1. Sn2GeSiO8 [P2/m], -3% biaxial strain in the (001) plane: HSE06 theoretical band-gap energy 3.79 eV
2. Cu$_2$AgNi [P2$_1$/m], -1% biaxial strain in the (010) plane: PBEsol theoretical band-gap energy 0.00 eV
3. WPbO$_5$ [Pc], on the lattice of SnWO5: PBE theoretical band-gap energy 0.50 eV
4. Hf2Zr2CN2 [R3m], +1.5% biaxial strain in the (0001) plane: rSCAN theoretical band-gap energy 0.00 eV
5. scandium aluminate [C2/c]: PBE theoretical band-gap energy 3.97 eV
6. Cu$_4$AgPt [Pm], on the lattice of NiAgCu4: LDA theoretical band-gap energy 0.00 eV
7. NiTiGe [Pnma], at 6 GPa: PBEsol theoretical band-gap energy 0.00 eV
8. NiRu$_5$ [P$\bar{6}$m2], on the lattice of Ru5Pt: PBEsol theoretical band-gap energy 0.00 eV